Simulation summary

[r2SCAN meta-GGA] hexagonal LaBr3, neutral missing lanthanum atom, 24-atom supercell: avg. 1NN radial relaxation around the defect (+ outward, − inward) = 0.074 Å, displacement d_max of the most displaced host atom = 0.212 Å
[GGA-PBEsol] Ga2AlN2As (Imm2, no. 44), indium-for-aluminum substitution, 1/5 substitution: ΔE_sub = 1.58 eV
[MACE-MPA-0 (machine-learned potential)] V5Si (Cmmm): frequency of the lowest Γ-point optical mode (negative values denote imaginary frequencies) = 119.4 cm⁻¹
[HSE06 hybrid DFT] alpha-AgGaO2 (R-3m, no. 166), lead-for-gallium substitution, 1/13 substitution: calculated max. energy gap near EF = 1.412 eV, calculated occupied-unoccupied gap = 0.000 eV; vs experimental value: undoped AgGaO2 (α, delafossite, R-3m): band gap 2.38 eV
[GGA-PBEsol] In3Al2N2P3 (R3m, no. 160): frequency of the lowest Γ-point optical mode (negative values denote imaginary frequencies) = 39.40 cm⁻¹
[HSE06 hybrid DFT] intermetallic Co4PtNi8(100) surface (C2/m, no. 12), d_slab = 7.8 Å: calculated Eg = 0.00 eV
[HSE06 hybrid DFT] SrB2C2 (P4/mbm), (100) surface, 8.1 Å film: calculated direct band gap = 2.240 eV
[GGA-PBEsol] Zr2TiGeO8 (P2, no. 3), silicon-for-germanium substitution, 1/4 substitution: ΔE_sub = -2.67 eV
[TM] TiVMoCo (F-43m) (remark: doubtful): mean Fermi speed = 2.314 10⁵ m/s
[PET-OMat-S (machine-learned potential)] La6IrCo (R-3): average volume per atom = 34.2 Å3/atom
[GAM] Mo2Ga2C (molybdenum gallium carbide) (P63/mmc, no. 194), oxygen-for-carbon substitution, doped with 25% oxygen (remark: doubtful: the cells may differ in a second way, such as a distortion that only some of them made, so their differences needn't come from the stated change): N(E) within ~0.4 eV of EF = 0.473 states/eV per atom
[GGA-PBEsol] MgAg2SiS4 (I-42m, no. 121): C44 = 23.85 GPa, highest zone-center phonon frequency of the computed cell = 496.2 cm⁻¹, νH = 0.378, speed of sound (longitudinal, polycrystalline) = 4.859 km s⁻¹, vt (polycrystal) = 2.151 km s⁻¹, elastic-constant Debye temperature TD = 261.6 K
[DFT-LDA] Li3RhH4 (lithium rhodium hydride) (Cmcm, no. 63), platinum-for-rhodium substitution, 1/8 substitution (remark: doubtful: it includes the strain energy of another functional's geometry): ΔE_sub = -0.28 eV
[TASK] K2CdSnS4 (potassium cadmium tin sulfide) (I-42m, no. 121), (001) facet, d_slab = 16.8 Å: calculated direct band gap = 1.094 eV
[r2SCAN+D3(BJ)-ATM] Al5S8 (aluminum sulfide) (F-43m, no. 216), (001) facet, d_slab = 4.9 Å: calculated Eg = 0.00 eV
[PET-OMAD-S (machine-learned potential)] intermetallic PdAg5 (Cmmm, no. 65): average volume per atom = 16.2 Å3/atom